DFT results

| crystal | case | functional | remark | out-of-plane IR intensity per cell [km/mol] |
|---|---|---|---|---|
| Q³ α-cristobalite SiO₂(101) surface (4.9 SiOH nm⁻²) | band of the antisymmetric N-C stretch of CH3 bonded to N (mixed with the rock of CH3 bonded to N; the lower in wavenumber of 2 such; one mode per cell) at the reacting site after the step O-HfCl3* + Me2NNH2 → O-HfCl2(NHNMe2)* + HCl (earlier: HfCl4 binds at O-H and loses Cl as HCl), 1.6 nm² supercell | PBEsol | not checked against measurements; the product may have lower forms | 4.2 |